Computed values

Task: estimate the vdW-DF2 result for Ca2Au3Si (R-3m).
Answer: theoretical energy gap 0.0 eV

Task: estimate the HSE06 result for La3AlS6 (P3m1).
Answer: theoretical energy gap 1.8 eV